Crystal  Space group  Case  experiment  Functional  Remark  Result
MnFe3Ni4  I4/mmm  -  -  DFT-PBE  -  electronic DOS in a window of about ±0.4 eV centered on the Fermi energy 0.973 states/eV per atom; spin polarisation in the vicinity of the Fermi level -26.37 %; largest local magnetic moment (spin contribution) 3.008 μ_B
TiMo6  P-1  -  -  r2SCAN+D3(BJ)-ATM  -  electronic DOS in a window of about ±0.4 eV centered on the Fermi energy 0.593 states/eV per atom
NbO  Pm-3m  neutral O vacancy, 24-atom cell  -  r2SCAN+rVV10  -  electronic DOS in a window of about ±0.4 eV centered on the Fermi energy 0.377 states/eV per atom
LiPdGa2  #225  neutral antisite Pd on the Ga sublattice, 32-atom cell  -  DFT (LDA)  -  electronic DOS in a window of about ±0.4 eV centered on the Fermi energy 0.274 states/eV per atom
HfTa2C3  #164  neutral Hf monovacancy, 24-atom cell  -  DFT-PBEsol  -  electronic DOS in a window of about ±0.4 eV centered on the Fermi energy 0.258 states/eV per atom
VWGe2Si2  #38  -  -  DFT-r2SCAN  -  electronic DOS in a window of about ±0.4 eV centered on the Fermi energy 0.325 states/eV per atom
Ni6Cu2AgIn3  #187  -  -  DFT (LDA)  -  electronic DOS in a window of about ±0.4 eV centered on the Fermi energy 0.733 states/eV per atom
NbSSe  P-3m1  -  -  PBE+D3(BJ)  doubtful  electronic DOS in a window of about ±0.4 eV centered on the Fermi energy 0.684 states/eV per atom
Hf5ZrC3N3  #8  -  -  DFT-PBE  -  electronic DOS in a window of about ±0.4 eV centered on the Fermi energy 0.265 states/eV per atom
LaPd2Ge2  #139  -  -  rev-vdW-DF2  -  electronic DOS in a window of about ±0.4 eV centered on the Fermi energy 0.562 states/eV per atom
MgYTl  P-62m  Al substituting for Mg, 11.1% Al  -  DFT-r2SCAN  doubtful  electronic DOS in a window of about ±0.4 eV centered on the Fermi energy 0.316 states/eV per atom
ilmenite (TiFeO3)  -  -  ordered moment = 4 μB (for Fe, approximate, neutron diffraction)  DFT-PBEsol  -  electronic DOS in a window of about ±0.4 eV centered on the Fermi energy 0.381 states/eV per atom; spin polarisation in the vicinity of the Fermi level -99.60 %; largest local magnetic moment (spin contribution) 3.321 μ_B
Mn2CoNiSb2  #160  Pb atom occupying a Sb lattice site (next to 3 Co and 1 Ni), 1 in 8  -  DFT (LDA)  -  electronic DOS in a window of about ±0.4 eV centered on the Fermi energy 0.491 states/eV per atom; spin polarisation in the vicinity of the Fermi level 62.92 %; net spin magnetization integrated over the cell 27.25 μ_B; largest local magnetic moment (spin contribution) 3.716 μ_B
C14 YOs2  P63/mmc  Hf substituting for Y, 1 in 12  -  rev-vdW-DF2  -  electronic DOS in a window of about ±0.4 eV centered on the Fermi energy 0.914 states/eV per atom
bcc iron  #229  Zn at a substitutional site, 12.5% Zn  -  DFT (LDA)  -  electronic DOS in a window of about ±0.4 eV centered on the Fermi energy 0.907 states/eV per atom; spin polarisation in the vicinity of the Fermi level 2.75 %; net spin magnetization integrated over the cell 15.82 μ_B; largest local magnetic moment (spin contribution) 2.290 μ_B
Sn3Ge5  P-43m  -  -  WC  -  electronic DOS in a window of about ±0.4 eV centered on the Fermi energy 0.099 states/eV per atom